DFT results

- Ag8Ge, (100) film, about 9 Å thick, with Au for the outermost Ag: PBEsol (remark: doubtful) near-Fermi-level density of states (DOS, window half-width ≈ 0.2 eV) 0.250 states/eV per atom
- BaV2F6 (P-31m), neutral V vacancy, 27-atom cell: r2SCAN (remark: not the ground state) net spin magnetization integrated over the cell 13 Bohr magnetons, max. atomic spin moment ms 2.322 Bohr magnetons
- Ni₂CuIn₂, thin (112̄0)-oriented layer, approximately 8 Å thick, indexed in the ordered unit cell, with Sn on the outermost In sites: HISS electron work function 4.61 eV
- chalcopyrite CuGaTe2 (I-42d), (110) surface, 6.4 Å film: PBEsol E_vac − E_CBM 4.72 eV
- Mg₂TaN₃, thin (100)-oriented layer, film thickness ca. 10 Å, Miller–Bravais indices {11-20} in the underlying hexagonal lattice: LDA E_vac − E_CBM 2.35 eV
- CuInSi₂O₆ (#146), Si-site Sb (Sb_Si) (site 1 of 2), 1 in every 8 substituted: PBEsol (remark: doubtful: two programs disagree under PBEsol) substitution energy 5.36 eV
- CaC2-type YC₂, Y-site Hf (Hf_Y), 1 in every 8 substituted: r²SCAN+SOC near-Fermi-level density of states (DOS, window half-width ≈ 0.4 eV) 0.246 states/eV per atom
- CsVCl6 (F-43m), (110) surface, 14.2 Å film: HISS calculated direct band gap 2.551 eV